Crystal	System	Theory	Remark	¹⁷O C_Q [MHz]
InGaZnO4 with an amorphous structure	O atom (bonded to 2 In, 1 Ga and 1 Zn; 3.45 Å from the defect) at an O vacancy (charge +2; the missing O was bonded to 2 In and 1 Zn; nearest metals In at 2.0 Å, In at 2.1 Å, Zn at 2.8 Å, Zn at 3.5 Å and Ga at 3.6 Å)	LAK on r2SCAN geometries	such values missed their lab check; a learned potential made the glass; includes a lasting rearrangement of the glass	2.84